First-principles data

At the PBEsol+DMFT level, LaNiGe (P-6m2) shows a highest long-lived on-site d-electron moment in the paramagnetic (PM) phase of 0.086 μ_B, a maximum equal-time d-shell moment of 1.006 μ_B and a quasiparticle mass enhancement of 1.207.

At the PBEsol+DMFT level, HfTi2Pt9 (P-3m1) shows a highest long-lived on-site d-electron moment in the paramagnetic (PM) phase of 0.127 μ_B, a maximum equal-time d-shell moment of 1.553 μ_B and a quasiparticle mass enhancement of 1.101.

According to PBEsol+DMFT, Ir2RhZn (I-4m2) has a highest long-lived on-site d-electron moment in the paramagnetic (PM) phase of 0.025 μ_B, a maximum equal-time d-shell moment of 1.218 μ_B and a quasiparticle mass enhancement of 1.047.

At the PBEsol+DMFT level, Mo4InC2As (P-6m2) (at the lattice parameters of V4InC2As) shows a highest long-lived on-site d-electron moment in the paramagnetic (PM) phase of 0.106 μ_B, a maximum equal-time d-shell moment of 1.741 μ_B and a quasiparticle mass enhancement of 1.097.